Computed values

## Ru(cymene)(tmm) adsorbed on Ru(0001) precovered with 10.1 H per nm², 1.59 nm² cell, cymene: p-cymene, tmm: trimethylenemethane
rev-vdW-DF2 results
remark: the search may have missed a lower arrangement of the layer
nearest surface Ru distance from adsorbate H: 1.96 Å
nearest surface Ru distance from adsorbate C: 2.34 Å
longest ruthenium-carbon bond length in the adsorbate: 2.31 Å
max. C-C bond length (adsorbate): 1.53 Å
adsorbate C–H bond length: 1.14 Å